Ac1 Bi2 Li2 Na1 (No. 164) | TASK | calculated minimum direct band gap 1.960 eV
Br2 C1 Se4 (No. 33) | r²SCAN+rVV10 | calculated minimum direct band gap 1.941 eV
Mg4ZrTiO8 (P-1) | mBJ | calculated minimum direct band gap 4.062 eV
Ba2 Ca1 O6 Se1 (No. 225) | WC | calculated minimum direct band gap 2.357 eV